{"compound": "Ba₂SrFeO₆ (barium strontium iron oxide)", "space_group": "Fm-3m", "method": "DFT-r2SCAN", "average DOS within approximately ±0.2 eV of the Fermi level [states/eV per atom]": 0.455, "spin polarisation near the Fermi level [%]": -99.97, "Hill-averaged shear modulus GH [GPa]": 42.74, "Young's modulus (Voigt–Reuss–Hill average) [GPa]": 113.8, "elastic stiffness coefficient c11 [GPa]": 221.8, "elastic stiffness coefficient c12 [GPa]": 58.21}